DFT results

Within r2SCAN+rVV10, neutral V$_\text{Na}$ (site 2 of 2) in PbCdNa$_{2}$O$_{4}$ (No. 10) (32-atom host supercell) is found to have a total spin moment per cell of 1 μ_B and a max. atomic spin moment m$_{s}$ of 0.128 μ_B.
Within r²SCAN, Cu substituting for Bi in Bi4Si3O12 (I-43d) (1 in 8) is found to have a total spin moment per cell of 2 μ_B and a max. atomic spin moment m$_{s}$ of 0.918 μ_B.
Within r²SCAN, Zn$_\text{Al}$ in AlLuB$_{2}$O$_{6}$ (No. 148) (sublattice concentration 1/4) is found to have a total spin moment per cell of 1 μ_B and a max. atomic spin moment m$_{s}$ of 0.120 μ_B.
A neutral K vacancy in KVCl6 (F-43m) (32-atom cell) was studied in r²SCAN (remark: doubtful), where its total spin moment per cell equals 1 μ_B.
Within r²SCAN, P$_\text{O}$ (site 2 of 2) in AlSc$_{3}$O$_{6}$ (No. 148) (sublattice concentration 1/24) is found to have a total spin moment per cell of 1 μ_B and a max. atomic spin moment m$_{s}$ of 0.454 μ_B.
In$_\text{Cd}$ (site 3 of 3) in CdI$_{2}$ (No. 164) (sublattice concentration 1/12) was studied in rev-vdW-DF2 (remark: doubtful: the moment doesn't fit the electron count, so bands are partly filled on this k-mesh), where its total spin moment per cell equals 0.563 μ_B and its max. atomic spin moment m$_{s}$ equals 0.155 μ_B.
Within PBEsol, a neutral As vacancy in In2PAs (P3m1) (36-atom cell) (remark: doubtful) is found to have a total spin moment per cell of 0.213 μ_B and a max. atomic spin moment m$_{s}$ of 0.011 μ_B.
Within TASK, N$_\text{O}$ (site 2 of 3) in SnHf$_{2}$Pb$_{3}$O$_{9}$ (No. 156) (sublattice concentration 1/18) is found to have a total spin moment per cell of 1.01 μ_B and a max. atomic spin moment m$_{s}$ of 0.590 μ_B.
Within PBEsol, Cl substituting for O (site 1 of 6) in CdHg2SeO6 (P-1) (1 in 24) is found to have a total spin moment per cell of 1 μ_B and a max. atomic spin moment m$_{s}$ of 0.202 μ_B.
Within PBEsol, a neutral In vacancy in InAl3P4 (Pc) (32-atom cell) (remark: doubtful: the cell, or its vacuum, may be too small for this result) is found to have a total spin moment per cell of 1 μ_B and a max. atomic spin moment m$_{s}$ of 0.266 μ_B.
Bi$_\text{Sn}$ in ZrSn$_{2}$F$_{8}$ (No. 12) (sublattice concentration 1/6) was studied in BEEF-vdW, where its total spin moment per cell equals 1 μ_B.
N$_\text{S}$ (site 4 of 5) in PtSn$_{3}$S$_{7}$Se (No. 8) (sublattice concentration 1/14) was studied in LDA, where its total spin moment per cell equals 1.001 μ_B and its max. atomic spin moment m$_{s}$ equals 0.469 μ_B.
Y$_\text{Zr}$ in ZrS$_{3}$ (No. 11) (sublattice concentration 1/8) was studied in rVV10 (remark: doubtful: the moment doesn't fit the electron count, so bands are partly filled on this k-mesh), where its total spin moment per cell equals 0.823 μ_B and its max. atomic spin moment m$_{s}$ equals 0.066 μ_B.
Within rVV10, neutral Cu$_\text{i}$ in NbCl$_{2}$BrI (No. 71) (30-atom host supercell) is found to have a total spin moment per cell of 1 μ_B and a max. atomic spin moment m$_{s}$ of 0.173 μ_B.
Within CAM-B3LYP, Ru$_\text{W}$ in tetragonal WO$_{3}$ (No. 130) (sublattice concentration 1/8) is found to have a total spin moment per cell of 2 μ_B and a max. atomic spin moment m$_{s}$ of 0.959 μ_B.
Within r2SCAN+rVV10, Ir$_\text{W}$ in WBaO$_{4}$ (No. 15) (sublattice concentration 1/4) is found to have a total spin moment per cell of 1 μ_B and a max. atomic spin moment m$_{s}$ of 0.384 μ_B.
Within r²SCAN, neutral Ar$_\text{i}$ in MnZr$_{6}$S$_{2}$ (No. 157) (27-atom host supercell) (remark: doubtful) is found to have a total spin moment per cell of 3.593 μ_B.
Within PBEsol, neutral V$_\text{Sb}$ (site 2 of 3) in Al$_{6}$Ga$_{2}$As$_{5}$Sb$_{3}$ (No. 8) (48-atom host supercell) (remark: doubtful: it relaxed to a cell whose proportions differ from the given one's by over 8%) is found to have a total spin moment per cell of 0.063 μ_B and a max. atomic spin moment m$_{s}$ of 0.008 μ_B.
Within r2SCAN+rVV10, a neutral V-on-Te antisite in Cu3VSe2Te2 (Cmm2) (32-atom cell) is found to have a total spin moment per cell of 5 μ_B and a max. atomic spin moment m$_{s}$ of 3.069 μ_B.
W$_\text{Mo}$ in Mo$_{2}$TlPrO$_{8}$ (No. 126) (sublattice concentration 1/4) was studied in LDA+U+SOC (remark: doubtful: the cells may be in different spin or electronic states, so their differences needn't come from the stated change), where its total spin moment per cell equals 3.865 μ_B and its maximum magnitude of the site-projected orbital moment equals 2.050 μ_B.
Within r2SCAN+rVV10, Ge substituting for Bi in CsLi2BiBr6 (R-3) (1 in 4) is found to have a total spin moment per cell of 1 μ_B and a max. atomic spin moment m$_{s}$ of 0.246 μ_B.
Within AM05, neutral V$_\text{Nb}$ in NbRb$_{3}$SeTe$_{3}$ (No. 160) (32-atom host supercell) is found to have a total spin moment per cell of 0.999 μ_B and a max. atomic spin moment m$_{s}$ of 0.152 μ_B.
Si$_\text{Ge}$ (site 1 of 8) in FeY$_{4}$Ge$_{8}$ (No. 25) (sublattice concentration 1/16) was studied in r2SCAN+rVV10 (remark: doubtful: the cells may differ in a second way, such as a distortion that only some of them made, so their differences needn't come from the stated change), where its total spin moment per cell equals 3.514 μ_B and its max. atomic spin moment m$_{s}$ equals 1.857 μ_B.
Se substituting for B in Co20Al3B6 (Fm-3m) (1 in 6) was studied in r²SCAN (remark: doubtful), where its total spin moment per cell equals 23.92 μ_B.